Simulation summary

[HSE06-D3(BJ)//r2SCAN+rVV10 with a ωB97M-V cluster correction] amorphous SiO2 with 1.4 free OH per nm², etch step (*O)Si(OH)3 + H2O(g) → *OH + Si(OH)4(g) (H2O breaking the last Si-O back bond; once the site has reacted with 2 H2O), at the Si that starts bonded to O at 1.62, O at 1.63, O at 1.63 and O at 1.64 Å, whose 1.64 Å bond breaks, 1.45 nm² cell (remark: not checked against measurements; one patch of a glass that a learned potential made; one site of one small amorphous model; the surface is metastable, as it has a lower form): adsorption energy E_ads before reaction (negative = exothermic) = -1.29 eV, ΔE (separated reactants → separated products) = 0.85 eV, ΔE_rxn from isolated reactants to adsorbed products (before desorption) = -0.29 eV, desorption energy E_des of the volatile product = 1.14 eV
[harmonic transition-state theory on r2SCAN+rVV10//rev-vdW-DF2] CH2CCH* → CH2C* + CH* on Al/Ru-terminated RuAl(110) (remark: the same calculation in rev-vdW-DF2 missed its lab check on barriers; the slab's lower magnetic state isn't used): base-10 logarithm of the forward reaction rate constant in s⁻¹ at 200 °C = 3.9, base-10 logarithm of the forward reaction rate constant in s⁻¹ at 300 °C = 5.5, base-10 logarithm of the forward reaction rate constant in s⁻¹ at 400 °C = 6.6, log10 kb (s⁻¹ per site, unit coverages) at 300 °C = -0.9
[r2SCAN ΔSCF] amorphous SiO2 between TiN(001) electrodes with 1.7 more O per nm², Ti atom (bonded to 4 N at 1.94 to 2.14 Å and 1 O at 2.23 Å; 2.8 Å from the defect's centre; in the electrode's outer plane) at Al on N's site (2.0 Å into the amorphous SiO2 from the electrode's outer plane) in a stack (remark: atoms' shifts narrowly missed their lab check; one small model of the interface; atoms move off their sites): Ti 2p3/2 core-electron binding energy (CEBE) from the Fermi level, with one-line calibration to experiment = 455.08 eV, Ti 2p XPS chemical shift from the mean line of the electrode interior in the defect-free stack = -0.01 eV
[LAK on r2SCAN geometries] amorphous In-Ga-Zn oxide (In:Ga:Zn = 2:3:1), Ga atom (bonded to 4 O; 3.37 Å from the defect) at an O vacancy with one H 3.0 Å away (charge -1; as H on metal; the missing O was bonded to 2 Ga and 1 Zn; the metals nearest to the vacant site are Zn at 1.8 Å, In at 2.0 Å, In at 2.5 Å, Ga at 3.3 Å and Ga at 3.5 Å) (remark: such values missed their lab check; a learned potential made the glass; metals trap two of the electrons, and in HSE06 such forms are almost never as stable as charge +1; includes a lasting rearrangement of the glass): ⁷¹Ga quadrupole coupling C_Q (eQV_zz/h) = 12.9 MHz
[r2SCAN+rVV10] (110)-oriented GaP with a clean surface, etch step (*P)2(*PBr)GaBr → the surface without it + GaBr(g) (GaBr leaving; once the site has reacted with 1 Br2), surface unit cell of 1.25 nm²: zero-point correction to the reaction energy to the separated products = -0.06 eV
[ωB97X-D3(BJ)] reactant complex (RC) for the ligand-exchange reaction RuCl2(CO)3 + Al(CH3)3 → Ru(CH3)Cl(CO)3 + Al(CH3)2Cl in the gas phase, multiplicity: singlet: interatomic distance R(Ru-Cl) for the bond cleaved during the reaction = 2.34 Å, bond order (Mayer) of the Ru–Cl bond broken on going from reactants to products = 0.78, interatomic distance R(Al-C) for the bond cleaved during the reaction = 1.98 Å, bond order (Mayer) of the Al–C bond broken on going from reactants to products = 1.01, Ru-C bond distance (bond that forms during the reaction) = 4.02 Å, Mayer bond order of the new Ru–C bond made by the reaction = 0.00
[HSE06 on r2SCAN+rVV10 geometries] polar orthorhombic (Pca21) Hf0.5Zr0.5O2 with Ba on 3.12% of the cation sites and compensating vacancies on 1.56% of the O sites, (001) film at -3% biaxial strain, one quasi-random Zr16Hf15BaO63 cell, uniform polarization reversal with the polar and spacer layers swapping roles (remark: not checked against measurements): ΔEsw (switching barrier) = 77.1 meV per formula unit
[DD-r2SCAN] β-silicon nitride (P6_3/m, #176), vacancy-hydrogen pair (V_Si–H_i), total spin moment of 1 μB in the 0 charge state and 0 μB in the -1 charge state (remark: such values missed their lab check): emission FWHM at 0 K for electron capture in charge state 0 = 0.69 eV, full width at half maximum of the emission band at 0 K for hole capture at charge -1 = 0.63 eV
[PBEsol] Hf-doped Σ17(410)[001] symmetric tilt grain boundary in fcc Cu, area per solute atom of 0.79 nm² (remark: only its sign in r2SCAN was checked against measurements): Rice-Wang change in work of separation per solute atom, solute at its most stable site on either fracture surface (negative if embrittling) = 1.25 eV
[ωB97X-D3(BJ)] Sc(N(CH3)2)3 + HCOOH → Sc(N(CH3)2)2(HCOO) + HN(CH3)2 (gas phase): bond length r(Sc–N) (reactant 1, reacting bond) = 2.00 Å, Sc-N Mayer BO (reacting bond, reactant 1) = 0.88, Hirshfeld partial charge on the Sc atom of the first reactant = 0.68 e, second reactant's reacting H–O bond length = 0.97 Å, MBO(H–O) for the reacting bond in the second reactant = 0.95
[ωB97X-D3(BJ)] gaseous Mo(vtms)(CO)5⁺, doublet, cation of: pentacarbonyl(vinyltrimethylsilane)molybdenum: minimum Hirshfeld spin population on a single CO ligand = 0.00, highest spin population of a single coordinated CO from Hirshfeld analysis = 0.10
[r2SCAN+rVV10] PtSSe (Se-Pt-S from the bottom) on PtS2 bilayer with both layers on AbC sites, stacking written from the bottom layer up, anion sites capitalized, lattice mismatch fully accommodated by strain (remark: not checked against measurements): distance from the top atomic plane of the lower layer to the bottom atomic plane of the upper layer = 2.925 Å, ΔV (top vacuum − bottom vacuum) = -543.7 mV, interlayer shear frequency ωS in the rigid-layer model = 19.5 cm^-1, layer-breathing phonon frequency with the layers treated as rigid = 23.7 cm^-1, net number of electrons transferred per unit area from the lower layer to the upper layer = -6.17 ×10¹² cm⁻²